Task: estimate the PET-OMat-S (machine-learned potential) result for As_Te (next to 3 Cd and 1 Mg) in trigonal CdMgTe2 (P3m1) (1 in 18).
Answer: ΔE_sub 1.06 eV

Task: estimate the SCAN result for the (11-20) surface of Zn5Se4Te (R3m) (8.0 Å film).
Answer: ionization potential 5.71 eV